Calculated properties

MeSH adsorbed on hydroxylated monoclinic ZrO2(-111), with 4.5 bridging OH per nm², coverage 0.75 per nm², reacted: split into CH3S (on Zr) and H (on O), 1 S-H bond opened | r²SCAN+rVV10 (remark: not checked against measurements; other products may be lower) | E_ads for reactive adsorption from the gas phase (negative if exothermic): -1.03 eV
bare Mo(110) surface, reaction Hf(OtBu)4 → C16H35HfO4* + H* (by C-H scission; Hf(OtBu)4 = tetrakis(tert-butoxo)hafnium), surface cell area 1.54 nm², p = 10 Pa | transition-state theory on rev-vdW-DF2//r²SCAN+rVV10 (remark: this method missed its lab check on sticking probabilities; with estimated vibrations) | Arrhenius activation energy of the surface reaction starting from the adsorbed state at 250 °C: 0.69 eV | log10 of the surface reaction rate constant relative to the adsorbed state, k in s⁻¹, T = 250 °C: 7.0 | log10 of the backward rate constant (s⁻¹) at 250 °C: 3.1 | log10 of the fraction of impinging molecules that react at 250 °C: 0.0
bare, unpassivated (110) RuAl, W atom (bonded to 6 C, and to 2 Al of the surface) of intact adsorbed W(CO)6, areal coverage of 1.00 per square nanometer | r²SCAN on r²SCAN+rVV10 geometries (remark: at best metastable, as a reacted form is lower) | net Bader charge of the tungsten atom in the ground state: 1.29 e | Bader charge of W with the core hole (hole charge included): 0.91 e | Bader electrons gained by the adsorbate upon core-hole creation (overestimates the charge transfer): 0.95
bare amorphous InGaZnO4, B atom (bonded to 3 Cl, and to O of the surface) of intact adsorbed BCl3, coverage 0.86 per nm² | r²SCAN+rVV10 (remark: one small patch, and a learned potential made the glass; partly dissociated, with a bond stretched by over 18%; at best metastable, as a reacted form is lower) | smallest bond length d(B–Cl): 1.77 Å | longest B–Cl bond: 2.07 Å | distance from adsorbate B to the bonded surface O atom: 1.41 Å | height above the topmost non-hydrogen atom of the adsorbate-free surface: 0.2 Å
gas-phase dissociative ionization e⁻ + Ga(EtCp) → Ga + EtCp⁺ + 2 e⁻ | CCSD(T)//ωB97X-D3(BJ) (remark: not checked against measurements; a ground state's spin is unsure) | thermochemical threshold at 0 K: 11.62 eV
interstitial Zn atom in fluorinated silicate glass (SiOF) containing 7% F, q = +1, EF = Eg/2 above the VBM, average of the lowest-energy sites of all cells | HSE06 on r²SCAN geometries (remark: not checked against measurements; the glass is a bond-switching model) | insertion energy relative to an isolated Zn atom: 0.72 eV
Mo5Si3 (I4/mcm), Si self-interstitial (Si_i) | RPBE + defect scattering theory (remark: not checked against measurements; less reliable, as a host atom has left its site) | direction-averaged residual resistivity per atomic percent in the dilute limit: 65.1 μΩ cm per at.%
polar Pca2₁ HfO2 with cation-site fractions of 6.25% La and 6.25% Nb, no applied stress, one quasirandom Hf28La2Nb2O64 supercell, single-domain homogeneous reversal, Pbcm-mediated, O crossing from one side of the cation planes to the other | r²SCAN+rVV10 (remark: not checked against measurements) | ferroelectric switching energy barrier: 146.6 meV per formula unit | relative energy of the reversed state (initial state = 0, dopants not redistributed): 2.3 meV per formula unit | spontaneous polarization Ps (half the switched charge along c): 68.0 μC/cm²